DFT results

1. Ge2SSe3 [C2]: r2SCAN+D3(BJ)-ATM hole mass (harmonic mean over directions) 0.508 m_e
2. CoAlSi [P21/m], at 9 GPa: DFT-PBEsol density of states within about 0.2 eV of the Fermi level 0.472 states/eV per atom
3. MoRu2Si [P4/mmm, tetragonal]: DFT-PBEsol (remark: without LO-TO splitting) top optical phonon 356 cm-1
4. C5P4 [R3c, rhombohedral], under 1 GPa: r2SCAN+D3(BJ) calculated band gap 2.51 eV
5. NaCuGa2O4 [P-6m2, hexagonal]: mBEEF energy of formation -1.62 eV/atom
6. ordered Sn0.5Ge0.5 [Pmna, orthorhombic], ε_[010] = -1%, uniaxial: DFT-PBEsol volume 28.3 Å³/atom
7. Ti5NbC3N3 [P3m1, trigonal]: DFT-PBEsol bulk modulus 290 GPa
8. TaH (tantalum monohydride) [Cccm, orthorhombic]: r2SCAN+rVV10 energy of formation -0.21 eV/atom
9. Ba2V3O9 [P21], +1.5% uniaxial strain along [001]: DFT-PBEsol net moment 0.07 μB/atom
10. WSi5C6 [C222, orthorhombic]: DFT (r2SCAN) volume 10.9 Å³/atom
11. TiW2Al2 [P4/mbm, tetragonal]: hybrid DFT (HSE06) (remark: without LO-TO splitting) top optical phonon 534 cm-1
12. In2AuSn2 [P3m1, trigonal]: WC (remark: doubtful: it includes the strain energy of another functional's geometry) energy of formation -0.08 eV/atom
13. BaSrTe2 [P4/mmm], -1% uniaxial strain along [001]: DFT (r2SCAN) mean transverse strain 0.119 %
14. RuPd5 [P-62m, hexagonal], ε_[11-20] = -1.5%, uniaxial: r2SCAN+rVV10 (remark: doubtful: the average over energy may be far from the value at the Fermi level itself, and can even change the other way) density of states within about 0.2 eV of the Fermi level 1.790 states/eV per atom
15. Ga2Al3N3P2 [R3m, rhombohedral]: PET-OMAD-S (machine-learned potential) lowest optical phonon at the zone centre (negative if imaginary) 76.35 cm⁻¹
16. La2Se3 (dilanthanum triselenide) [C2/m, monoclinic]: DFT-PBEsol bulk modulus 36 GPa